Computed values

| formula | functional | remark | migration barrier of the Mo vacancy (along [310]) [eV] | migration barrier of the Mo vacancy (along [-130]) [eV] | migration barrier of the Mo self-interstitial (along [310]) [eV] | migration barrier of the Mo self-interstitial (along [-130]) [eV] |
|---|---|---|---|---|---|---|
| Mo self-diffusion along the Σ5 (001) twist grain boundary in bcc Mo | RPBE | the same calculation in r2SCAN missed its lab check | 0.45 | 0.45 | 0.22 | 0.22 |